Computed values

HSE06 hybrid DFT run on monoclinic HfO2, complex of Hf-site In and Hf-site Nb, charge +1, spin 1/2, about C1 symmetry, nucleus: O with 3 Hf at 2.04 to 2.15 Å, 2.73 Å from the atom with the most spin finished: isotropic part of the ¹⁷O hyperfine tensor = -9.85 MHz, A_dip(¹⁷O) (A∥ = A_iso + 2A_dip) = -10.2 MHz, ¹⁷O quadrupole coupling constant = -1.37 MHz, asymmetry parameter η = 0.48, Voronoi atomic spin population ρ = 0.058 electrons, atomic s spin population ρs (PAW sphere) = 0.002 electrons
r2SCAN on HSE06 geometries run on low quartz (SiO2), complex of Si-site Sn and Na in an interstitial position, charge 0, spin 1/2, about C1 symmetry, nucleus: O with 1 Si at 1.59 Å and 1 Sn at 1.99 Å, 1.99 Å from the atom with the most spin (remark: in a test radical the isotropic part was over 25% off the all-electron value) finished: isotropic part of the ¹⁷O hyperfine tensor = -104 MHz, A_dip(¹⁷O) (A∥ = A_iso + 2A_dip) = -27.9 MHz
PBEsol on HSE06 geometries run on HfSiO4 [I41/amd, #141], complex of Si-site Al and Hf-site Y, charge -1, spin 1/2, about Cs symmetry, nucleus: O with 1 Al at 1.79 Å, 1 Hf at 2.26 Å and 1 Y at 2.28 Å, with the most spin finished: isotropic part of the ¹⁷O hyperfine tensor = -18.1 MHz, A_dip(¹⁷O) (A∥ = A_iso + 2A_dip) = -79.9 MHz, ¹⁷O quadrupole coupling constant = -8.71 MHz, Voronoi atomic spin population ρ = 0.550 electrons
DD-PBE0 on HSE06 geometries run on m-ZrO2, complex of Zr-site Mg and Zr-site Y, charge 0, spin 1/2, about C1 symmetry, nucleus: O with 1 O at 1.32 Å, 1 Zr at 2.28 Å and 1 Y at 2.40 Å, 1.32 Å from the atom with the most spin finished: isotropic part of the ¹⁷O hyperfine tensor = -37.1 MHz, A_dip(¹⁷O) (A∥ = A_iso + 2A_dip) = -73.5 MHz, Voronoi atomic spin population ρ = 0.409 electrons
r2SCAN on HSE06 geometries run on ordered Hf0.5Zr0.5O2 [Pc, #7], complex of Zr-site Al and O-site N, polar orthorhombic phase, Hf and Zr in alternate (001) planes, charge +1, spin 1/2, on the O site with 1 Hf and 2 Zr at a mean 2.11 Å, about C1 symmetry, nucleus: O with 2 Hf at 2.03 to 2.13 Å and 1 Zr at 2.11 Å, 2.61 Å from the atom with the most spin (remark: in a test radical the isotropic part was over 25% off the all-electron value) finished: isotropic part of the ¹⁷O hyperfine tensor = -10.0 MHz, A_dip(¹⁷O) (A∥ = A_iso + 2A_dip) = -5.43 MHz
HSE06 hybrid DFT run on alpha-Al2O3 [R-3c], Pd on Al's site, charge 0, spin 1/2, about C1 symmetry, nucleus: O with 4 Al at 1.85 to 1.98 Å, 4.7 Å from the atom with the most spin finished: isotropic part of the ¹⁷O hyperfine tensor = -3.54 MHz, A_dip(¹⁷O) (A∥ = A_iso + 2A_dip) = -1.36 MHz, ¹⁷O quadrupole coupling constant = 2.80 MHz, asymmetry parameter η = 0.43, Voronoi atomic spin population ρ = 0.007 electrons, atomic p spin population ρp (PAW sphere) = 0.006 electrons
DD-PBE0 on HSE06 geometries run on tetragonal SrTiO3 [I4/mcm, #140], Ti-site Tc, charge +2, spin 1/2, about C1 symmetry, nucleus: O with 1 Tc at 1.87 Å, 1 Ti at 2.13 Å and 2 Sr at 2.73 to 2.75 Å, 1.87 Å from the atom with the most spin (remark: some of the distortion may be the host's own) finished: isotropic part of the ¹⁷O hyperfine tensor = -5.08 MHz, A_dip(¹⁷O) (A∥ = A_iso + 2A_dip) = -16.8 MHz, Voronoi atomic spin population ρ = 0.101 electrons
PBEsol on HSE06 geometries run on rocksalt MgO, O-site S, charge +1, spin 1/2, about D2h symmetry, nucleus: O with 6 Mg at 2.08 to 2.11 Å, 5.93 Å from the atom with the most spin, mean of 2 alike finished: isotropic part of the ¹⁷O hyperfine tensor = -0.62 MHz, A_dip(¹⁷O) (A∥ = A_iso + 2A_dip) = -2.56 MHz, ¹⁷O quadrupole coupling constant = -0.39 MHz, Voronoi atomic spin population ρ = 0.016 electrons
r2SCAN on HSE06 geometries run on α-quartz GeO2 [P3121], F on O's site next to interstitial H, charge +1, spin 1/2, about C1 symmetry, nucleus: O with 2 Ge at 1.74 to 1.76 Å, 3.24 Å from the atom with the most spin (remark: this charge is never the stable one; in a test radical the isotropic part was over 25% off the all-electron value) finished: isotropic part of the ¹⁷O hyperfine tensor = -12.4 MHz, A_dip(¹⁷O) (A∥ = A_iso + 2A_dip) = -2.42 MHz
DD-PBE0 on HSE06 geometries run on monoclinic Ga2O3, complex of Ga-site Ca and Ga-site Zn, charge -1, spin 1/2, on the Ga site with 4 O at a mean 1.84 Å and the Ga site with 6 O at a mean 2.00 Å, about C1 symmetry, nucleus: O with 1 Ga at 1.86 Å, 1 Zn at 1.97 Å and 1 Ca at 2.24 Å, with the most spin finished: isotropic part of the ¹⁷O hyperfine tensor = -60.2 MHz, A_dip(¹⁷O) (A∥ = A_iso + 2A_dip) = -125 MHz, ¹⁷O quadrupole coupling constant = -13.0 MHz, Voronoi atomic spin population ρ = 0.817 electrons
HSE06 hybrid DFT run on hexagonal La2O3, complex of O-site N and O-site N, charge +2, spin 1, on the O site with 6 La at a mean 2.73 Å and the O site with 4 La at a mean 2.39 Å, about Cs symmetry, nucleus: O with 4 La at 2.36 to 2.42 Å, 3.15 Å from the atom with the most spin, mean of 2 alike finished: isotropic part of the ¹⁷O hyperfine tensor = -1.35 MHz, A_dip(¹⁷O) (A∥ = A_iso + 2A_dip) = -0.76 MHz, Voronoi atomic spin population ρ = 0.014 electrons, atomic p spin population ρp (PAW sphere) = 0.009 electrons
HSE06 hybrid DFT run on wurtzite ZnO, complex of Zn-site Ag and O-site N, charge -1, spin 1/2, about C3v symmetry, nucleus: O with 4 Zn at 1.98 Å, 5.41 Å from the atom with the most spin finished: isotropic part of the ¹⁷O hyperfine tensor = -1.75 MHz, A_dip(¹⁷O) (A∥ = A_iso + 2A_dip) = -0.21 MHz, ¹⁷O quadrupole coupling constant = 0.14 MHz, asymmetry parameter η = 0.00, Voronoi atomic spin population ρ = 0.002 electrons
r2SCAN on HSE06 geometries run on rutile TiO2 [P42/mnm], Pt on Ti's site, charge +2, spin 1, about C1 symmetry, nucleus: O with 3 Ti at 1.91 to 2.00 Å, 2.76 Å from the atom with the most spin (remark: in a test radical the isotropic part was over 25% off the all-electron value) finished: isotropic part of the ¹⁷O hyperfine tensor = -3.01 MHz, A_dip(¹⁷O) (A∥ = A_iso + 2A_dip) = -1.50 MHz
r2SCAN on HSE06 geometries run on wurtzite AlN [P63mc], O on N's site next to Si on Al's site, charge +1, spin 1/2, about Cs symmetry, nucleus: O with 3 Al at 1.82 Å, part of the defect, 2.6 Å from the atom with the most spin (remark: this charge is never the stable one; in a test radical the isotropic part was over 25% off the all-electron value) finished: isotropic part of the ¹⁷O hyperfine tensor = -159 MHz, A_dip(¹⁷O) (A∥ = A_iso + 2A_dip) = -19.9 MHz